Simulation summary

compound & symmetry & case & functional & remark & work function [eV] \\
\hline
Ag$_3$CuIn(100) slab & Pnma, No. 62 & 13.9 Å film & DFT-LDA & - & 4.64 \\
CuIn$_3$Ir$_2$Mg$_3$(10$\bar{1}$0) slab & P$\bar{6}$2m, No. 189 & 19.8 Å film & HSE & - & 4.14 \\
As$_2$Sc$_3$Se(010) slab & Immm, No. 71 & 10.8 Å film & optB88-vdW & - & 3.54 \\
AsFeMn(10$\bar{1}$0) slab & P$\bar{6}$2m, No. 189 & 10.7 Å film & HISS & - & 4.15 \\
B$_2$Ta$_2$W & - & (100) slab, about 12 Å thick (on the ordered crystal's own axes), with Nb for the outermost Ta & GGA-PBEsol & - & 4.14 \\
Bi$_2$InPd$_6$(10$\bar{1}$0) slab & P$\bar{6}$2m, No. 189 & 19.5 Å film & HSE12s & - & 4.38 \\
CuMgNiY(110) slab & F$\bar{4}$3m, No. 216 & 6.9 Å film & GGA-PBEsol & - & 3.42 \\
Cu2Sn3 & - & (0001) film, about 8 Å thick, with Au for the outermost Cu & SG4 & - & 4.17 \\
Cu$_4$Pt & - & (001) slab, about 7 Å thick, with Ag for the outermost Cu & HSE & - & 4.64 \\
Sc$_2$Si$_3$(100) slab & Fdd2, No. 43 & 4.5 Å film & GGA-PBEsol & - & 3.39 \\
CoMo$_3$Ni$_2$Si$_3$(010) slab & Imm2, No. 44 & 8.1 Å film & r²SCAN & - & 4.68 \\
RhSb & Pnma & (001) surface, 12.6 Å film & vdW-DF3-opt1 & - & 4.75 \\
Nb$_5$PtRu$_6$(001) slab & Immm, No. 71 & 12.7 Å film & HISS & - & 4.62 \\
N$_2$VZr$_2$(110) slab & C2/m, No. 12 & 4.1 Å film & DFT-LDA & - & 2.44 \\
MnTe$_6$Ti$_2$ & - & neutral point defect Vac$_{Te}$ (next to 1 Mn and 2 Ti) in a sheet, 27-atom cell & GGA-PBEsol & - & 4.70 \\
Ag$_5$Al & - & (10$\bar{1}$0) slab, about 9 Å thick ({11-20} on the underlying hexagonal axes), with Cu for the outermost Ag & vdW-DF-C09 & - & 4.51 \\
InSSc$_2$ & - & (11$\bar{2}$0) slab, about 9 Å thick (on the ordered crystal's own axes), with O for the outermost S & HSEsol & - & 2.95 \\
NbRuP & Pnma & (010) surface, 5.6 Å film & TM & - & 4.42 \\
AlIr$_2$W(110) slab & P4/mmm, No. 123 & 6.0 Å film & GGA-PBEsol & - & 4.94 \\
Pt$_8$Ti & - & (100) slab, about 8 Å thick, with Ni for the outermost Pt & HSE & - & 4.22 \\
CuNiRu$_2$(110) slab & P4/mmm, No. 123 & 5.4 Å film & r²SCAN & - & 4.83 \\
AgPt$_2$Zn$_2$ & - & (100) slab, about 7 Å thick (on the ordered crystal's own axes), with Rh for the outermost Pt & r²SCAN & - & 4.49 \\
La3Bi2Te & P-3m1 & (11-20) surface, 4.6 Å film & HSE & - & 2.96 \\
ordered W$_{0.4}$Mo$_{0.6}$S$_{1.8}$Se$_{0.2}$ & - & point defect N$_{S}$ (site 8 of 9) in a sheet, 5.56% N & r²SCAN & doubtful & 5.57 \\
Pt4Cu & I4/m & (110) surface, 8.6 Å film & HSE & - & 5.49 \\
CSiTi$_3$(001) slab & Pnma, No. 62 & 17.6 Å film & HISS & - & 4.11 \\
Ir$_7$Rh$_3$(110) slab & C2/m, No. 12 & 11.0 Å film & r²SCAN & - & 5.34 \\
LaPd$_4$Sn$_2$(100) slab & P4$_2$/mnm, No. 136 & 12.0 Å film & r²SCAN & - & 3.24 \\
Mg2Pd2In3 & C2/m & (110) surface, 7.8 Å film & HSE & doubtful: the cells may differ in a second way, such as a distortion that only some of them made, so their differences needn't come from the stated change & 3.77 \\
MgRh$_4$Se$_8$(001) slab & F$\bar{4}$3m, No. 216 & 15.6 Å film & rMS-RPBEl & - & 5.30 \\
zirconium monotelluride & - & neutral point defect Zr$_{Te}$ in a sheet, 36-atom cell & r²SCAN & doubtful & 3.81 \\
Ag$_3$Au$_2$Zn$_6$(100) slab & C2/m, No. 12 & 6.2 Å film & r2SCAN+SOC & doubtful & 4.29 \\